First-principles data

Ag1 Al3 Ge2 Y3 [P-62m]; r2SCAN; absorption cross section per particle volume (C_abs/V) for a small sphere immersed in water, 400 to 700 nm 12 μm²/μm³; absorption cross section per particle volume (C_abs/V) for a small sphere immersed in water, 700 to 1350 nm 3.7 μm²/μm³
Ce1 Cs3 Pu2 S6 [C2/m]; r2SCAN+rVV10; average Bader volume of Cs 36.6 Å3; average Bader volume of Ce 20.8 Å3; average Bader volume of Pu 21.1 Å3; average Bader volume of S 32.5 Å3
Au3 Ca2 Ge4 In1 [P-4m2]; r2SCAN; reflectance trough wavelength 720 nm; reflectivity at the dip 49 %
As1 C1 Eu2 O7 [P-1]; HSE06; calculated band gap Eg 0.20 eV
Fe2 V1 Zn1 [P4/mmm]; r2SCAN; ε″ (interband, 0.5 eV) 43; ε″ (interband, 0.75 eV) 42; ε″ (interband, 1 eV) 28; ε″ (interband, 1.25 eV) 39; ε″ (interband, 1.5 eV) 31; ε″ (interband, 2 eV) 34
Co2 K1 Se2 [I4/mmm]; r2SCAN; energy separation to the next valence band of the same spin 0.09 eV
Ba1 Bi1 O6 Te1 [P312]; r2SCAN; (ρλ)_max (worst transport axis) 329 ×10⁻¹⁶ Ω m²; transport spin polarization -60 %
Rh1 Te4 Y5 [I4/mmm]; r2SCAN+rVV10; elastic constant C11 104 GPa; elastic constant C12 62.6 GPa; elastic constant C13 33.7 GPa; elastic constant C33 116 GPa; elastic constant C44 29.0 GPa; elastic constant C66 75.4 GPa
LaTiNbO6 [P-31c]; r2SCAN + SOC; valence-band spin-splitting energy 0.00 meV; linear spin-splitting coefficient for holes 0.00 eV Å; CB spin splitting 0.00 meV; spin-splitting parameter α of the conduction band 0.00 eV Å
Hf2FeSb [P21/m]; r2SCAN; largest sphere-integrated spin magnetisation 1.87 μ_B
La2Pd5Zn2 [P4/mmm]; r2SCAN; mean imaginary dielectric constant ε₂ due to interband transitions at wavelengths of 800 to 2500 nm 30
Se (selenium) [C222_1]; r2SCAN+rVV10; electron effective mass 0.90 m0